Computed values

Task: estimate the the study of doping limits (r2SCAN, against HSE06's band edges) result for cubic Sr6SnO8 (space group Fm-3m).
Answer: n-type doping limit below the conduction-band bottom -0.01 eV and p-type doping limit above the valence-band top 1.50 eV

Q: What does the study of doping limits (r2SCAN, against HSE06's band edges) give for Sm2MgS4 (space group Fd-3m)?
A: The n-type doping limit below the conduction-band bottom is -0.79 eV, the p-type doping limit above the valence-band top is 0.95 eV and the lower doping limit is -0.79 eV.

Q: What does the study of doping limits (r2SCAN+rVV10, against HSE06's band edges) give for triclinic CsGeTaS5 (space group P-1)?
A: The n-type doping limit below the conduction-band bottom is -0.34 eV.

Task: estimate the the study of doping limits (r2SCAN+rVV10, against HSE06's band edges) result for trigonal LiSnSbSe3 (space group P3m1).
Answer: n-type doping limit below the conduction-band bottom 0.67 eV and p-type doping limit above the valence-band top -0.19 eV